With DFT-LDA, we obtain for PtCu4 in R-3m ((0001) in-plane biaxial strain of +1.5%) an electronic density of states near the Fermi level (within about 0.2 eV) of 0.348 states/eV per atom.
With DFT (PBE), we obtain for YTaReZn in F-43m (fixed ScTaReZn cell) an electronic density of states near the Fermi level (within about 0.2 eV) of 0.706 states/eV per atom and an average Fermi velocity of 3.485 10⁵ m/s.
With DFT (PBEsol), we obtain for MnHfSi in P63/mmc (on the lattice of BeHfSi) an electronic density of states near the Fermi level (within about 0.2 eV) of 0.895 states/eV per atom and a largest atomic spin magnetic moment of 0.000 μ_B.
Calculations on a sheet of TaMoS4 (in-plane uniaxial ε = +0.5%, ⊥ shortest lattice translation) with DFT (PBE) yield an electronic density of states near the Fermi level (within about 0.2 eV) of 0.441 states/eV per atom, a strain energy of 0.246 meV/atom and a uniaxial membrane stress (negative in compression) of 0.571 N/m.
With PW91, we obtain for ScVPSb in P63mc (external pressure of 15 GPa) (remark: doubtful) an electronic density of states near the Fermi level (within about 0.2 eV) of 0.259 states/eV per atom.
Calculations on PdNi3Si4 in Pm ((001) in-plane biaxial strain of +3%) with DFT (PBE) yield an electronic density of states near the Fermi level (within about 0.2 eV) of 0.261 states/eV per atom.
Calculations on TiPd2Mg in P4/mmm (fixed TiPd2Zn cell) with DFT (PBE) (remark: doubtful: the k-mesh, or the interpolation on it, may be too coarse) yield an electronic density of states near the Fermi level (within about 0.2 eV) of 0.923 states/eV per atom and an average Fermi velocity of 2.890 10⁵ m/s.
Calculations on TaMnB2 in Amm2 (-0.75% biaxial strain in the (010) plane) with vdW-DF-C09 yield an electronic density of states near the Fermi level (within about 0.2 eV) of 0.555 states/eV per atom, an average Fermi velocity of 3.116 10⁵ m/s, a spin polarization near E_F of 33.75 % and a largest atomic spin magnetic moment of 1.534 μ_B.